Simulation summary

transfer of the trimethylenemethane ligand from adsorbed Ru(tmm)(CO)2 to the Ru(0001) surface to leave adsorbed Ru(CO)2, tmm: trimethylenemethane; harmonic transition-state theory on rev-vdW-DF2 (remark: this method missed its lab check on barriers; a ligand is bound by another atom than usual; the saddle has no imaginary mode on a rigid slab); log10 of the backward rate constant in s⁻¹ (300 °C, per site at unit coverages) 5.0